Task: estimate the r2SCAN result for rhombohedral gadolinium metal [R3̄m, no. 166].
Answer: Gd–Gd nearest-neighbor distance 3.61 Å

Task: estimate the r2SCAN+rVV10 result for C18H10CuN4O4 [P-1].
Answer: Vzz(Cu) 19.9 ×10²¹ V/m², EFG asymmetry (Cu) 0.17, magnitude of e²qQ/h at the Cu site 106 MHz and highest Cu NQR frequency 53.2 MHz

Task: estimate the r2SCAN result for tetragonal Ni₉TiSc₂ [P4/mmm, no. 123].
Answer: 3d-projected electron count per Sc site in the occupied bands 2.1, centre of gravity of the occupied Sc 3d states with respect to the Fermi energy -2.53 eV, 3d-projected electron count per Ti site in the occupied bands 3.0, centre of gravity of the occupied Ti 3d states with respect to the Fermi energy -2.67 eV, 3d-projected electron count per Ni site in the occupied bands 8.9 and centre of gravity of the occupied Ni 3d states with respect to the Fermi energy -1.90 eV

Task: estimate the r2SCAN+U result for rhombohedral TlFeC₂O₆ [R3̄, no. 148].
Answer: 6s-projected electron count per Tl site in the occupied bands 1.9, Tl 6s-band center vs. VBM (occupied states) -2.28 eV, 6p-projected electron count per Tl site in the occupied bands 0.5, Tl 6p-band center vs. VBM (occupied states) -3.52 eV, 3d-projected electron count per Fe site in the occupied bands 5.6 and Fe 3d-band center vs. VBM (occupied states) -6.00 eV

Q: What does r2SCAN+rVV10 give for monoclinic Bi₄Ag₂Ba₃ [C2/m, no. 12]?
A: The 5p-projected electron count per Ba site in the occupied bands is 6.0, the centre of gravity of the occupied Ba 5p states with respect to the Fermi energy is -14.10 eV, the 4d-projected electron count per Ag site in the occupied bands is 9.9, the centre of gravity of the occupied Ag 4d states with respect to the Fermi energy is -4.81 eV, the 6s-projected electron count per Bi site in the occupied bands is 1.8 and the centre of gravity of the occupied Bi 6s states with respect to the Fermi energy is -10.76 eV.

Q: What does r2SCAN+SOC give for tetragonal AlAgGeTe₄ [I4̄, no. 82]?
A: The valence-band split-off energy is 0.71 eV, the VB spin splitting is 0.00 meV, the linear-in-k valence-band spin-splitting parameter is 0.13 eV Å, the conduction-band spin splitting is 0.00 meV and the SOC-induced spin-splitting parameter α (conduction band) is 0.11 eV Å.

Task: estimate the r2SCAN result for monoclinic Na₅SbO₅ [C2/c, no. 15].
Answer: Sb–O nearest-neighbor distance 1.92 Å and Na–O nearest-neighbor distance 2.28 Å

Q: What does r2SCAN give for monoclinic CaBa₂B₂S₆ [C2/m, no. 12]?
A: The formation energy is -1.62 eV atom⁻¹.

Task: estimate the r2SCAN+rVV10 result for Ba6Pd2Cu [C2/m].
Answer: elastic stiffness C44 5.2 GPa, elastic stiffness C55 5.7 GPa, elastic stiffness C66 7.7 GPa, elastic stiffness C15 1.8 GPa, elastic stiffness C25 1.2 GPa and elastic stiffness C35 3.9 GPa

Task: estimate the r2SCAN result for ZrTa [P4/nmm].
Answer: ρλ product along the least favorable axis 12.5 ×10⁻¹⁶ Ω m²

Q: What does r2SCAN give for tetragonal InPtZr₂ [P4/mmm, no. 123]?
A: The CIE L* is 74, the CIELAB a* is 0.00, the CIELAB b* (+ yellow, − blue) is 1 and the CIELAB chroma C* is 1.

Q: What does r2SCAN give for cubic Pt₇Mg [Fm3̄m, no. 225]?
A: The CIE L* is 89, the CIELAB a* is 1, the CIELAB b* (+ yellow, − blue) is 7 and the CIELAB chroma C* is 7.

Task: estimate the r2SCAN result for Sc2Si [P-62m].
Answer: absorption cross section per unit volume of a small sphere in water from 400 to 700 nm 15 μm²/μm³ and absorption cross section per unit volume of a small sphere in water from 700 to 1350 nm 4.5 μm²/μm³

Task: estimate the r2SCAN result for LaNiP2 [I-4m2].
Answer: ⟨q_Bader⟩(La) 1.61 e, ⟨q_Bader⟩(Ni) -0.07 e and ⟨q_Bader⟩(P) -0.77 e

Q: What does r2SCAN give for LaYIr2Ga4 [Amm2]?
A: The reflectance trough wavelength is 460 nm and the reflectance at the dip is 45 %.

Q: What does r2SCAN+rVV10 give for monoclinic C₁₀H₁₈CdN₄O₈ [C2/m, no. 12]?
A: The calculated band gap is 4.54 eV.